Computed values

trigonal N1 Ta1 Ti1 [P31m] / r2SCAN meta-GGA / mass per unit volume 10.59 g/cc / average nearest-neighbour interatomic distance 2.110 angstrom / lattice parameter a 5.230 angstrom / cell parameter along the c axis 4.822 angstrom / average of the 3 shortest interatomic distances from the Ti site 2.089 angstrom
monoclinic ZnC4H4Se2S2 [C2] / r2SCAN meta-GGA / mass per unit volume 2.435 g/cc / average nearest-neighbour interatomic distance 1.460 angstrom / lattice parameter a 9.360 angstrom / lattice parameter b 7.431 angstrom / cell parameter along the c axis 7.808 angstrom / lattice angle β of the conventional cell 121.5 °